the lanthanum magnesium nickel silicide LaMgNiSi2 in I-4m2, no. 119 was studied in r2SCAN meta-GGA, where its field gradient Vzz (Si) equals -2.32 ×10²¹ V/m² and its field gradient's asymmetry (Si) equals 1.

KZnAsTe3 in P21/m was studied in r2SCAN+rVV10, where its field gradient Vzz (K) equals -0.47 ×10²¹ V/m², its field gradient's asymmetry (K) equals 0.37, its quadrupole coupling size (K) equals 0.691 MHz, its highest NQR line (K) equals 0.353 MHz, its field gradient Vzz (Zn) equals -1.02 ×10²¹ V/m² and its field gradient's asymmetry (Zn) equals 0.44.

the potassium sodium indium chloride KNa2InCl4 in P2/m, no. 10 was studied in r2SCAN+rVV10, where its field gradient Vzz (K) equals -1.43 ×10²¹ V/m², its field gradient's asymmetry (K) equals 0.02, its quadrupole coupling size (K) equals 2.09 MHz, its highest NQR line (K) equals 1.05 MHz, its field gradient Vzz (In) equals -1.79 ×10²¹ V/m² and its field gradient's asymmetry (In) equals 0.38.

Within r2SCAN+U, the cesium barium chromium fluoride CsBaCr3F12 in C2/c, no. 15 is found to have a field gradient Vzz (Cs) of 3.40 ×10²¹ V/m², a field gradient's asymmetry (Cs) of 0.58, a quadrupole coupling size (Cs) of 0.282 MHz, a highest NQR line (Cs) of 0.058 MHz, a field gradient Vzz (Ba) of -10.7 ×10²¹ V/m² and a field gradient's asymmetry (Ba) of 0.27.

Within r2SCAN meta-GGA, FeNb4C2S4 in P2/m is found to have a field gradient Vzz (Fe) of -5.02 ×10²¹ V/m² and a field gradient's asymmetry (Fe) of 0.11.

Within r2SCAN meta-GGA, IrIn6Ge2 in P-62m is found to have a field gradient Vzz (Ge) of 3.58 ×10²¹ V/m², a field gradient's asymmetry (Ge) of 0.00, a quadrupole coupling size (Ge) of 17.0 MHz and a highest NQR line (Ge) of 2.83 MHz.

Th5GeSb4 in I4/m, no. 87 was studied in r2SCAN+rVV10, where its field gradient Vzz (Ge) equals 3.51 ×10²¹ V/m², its field gradient's asymmetry (Ge) equals 0.00, its quadrupole coupling size (Ge) equals 16.6 MHz, its highest NQR line (Ge) equals 2.77 MHz, its field gradient Vzz (Sb) equals 2.69 ×10²¹ V/m² and its field gradient's asymmetry (Sb) equals 0.10.

Within r2SCAN meta-GGA, Sc5SbSe5 in C2/m, no. 12 is found to have a field gradient Vzz (Sb) of 1.47 ×10²¹ V/m², a field gradient's asymmetry (Sb) of 0.18, a quadrupole coupling size (Sb) of 19.2 MHz and a highest NQR line (Sb) of 5.74 MHz.

the gadolinium nickel germanide GdNiGe2 in Cmcm, no. 63 was studied in r2SCAN meta-GGA, where its field gradient Vzz (Gd) equals 5.17 ×10²¹ V/m², its field gradient's asymmetry (Gd) equals 0.43, its quadrupole coupling size (Gd) equals 159 MHz, its highest NQR line (Gd) equals 81.7 MHz, its field gradient Vzz (Ni) equals -1.08 ×10²¹ V/m² and its field gradient's asymmetry (Ni) equals 0.48.

Within r2SCAN meta-GGA, Ti4AgGaC2 in P63/mmc is found to have a field gradient Vzz (Ag) of -5.70 ×10²¹ V/m², a field gradient's asymmetry (Ag) of 0.00, a field gradient Vzz (Ga) of -15.7 ×10²¹ V/m², a field gradient's asymmetry (Ga) of 0.00, a quadrupole coupling size (Ga) of 65.0 MHz and a highest NQR line (Ga) of 32.5 MHz.

Within r2SCAN+rVV10, the barium lutetium yttrium sulfide Ba3LuYS6 in R-3c, no. 167 is found to have a field gradient Vzz (Ba) of 5.12 ×10²¹ V/m², a field gradient's asymmetry (Ba) of 0.49, a quadrupole coupling size (Ba) of 29.2 MHz, a highest NQR line (Ba) of 15.2 MHz, a field gradient Vzz (Lu) of -5.95 ×10²¹ V/m² and a field gradient's asymmetry (Lu) of 0.00.

Within r2SCAN+rVV10, Cs2BeP2Se6 in C2/c, no. 15 is found to have a field gradient Vzz (Cs) of 3.94 ×10²¹ V/m², a field gradient's asymmetry (Cs) of 0.47, a quadrupole coupling size (Cs) of 0.326 MHz, a highest NQR line (Cs) of 0.068 MHz, a field gradient Vzz (Be) of 0.128 ×10²¹ V/m² and a field gradient's asymmetry (Be) of 0.24.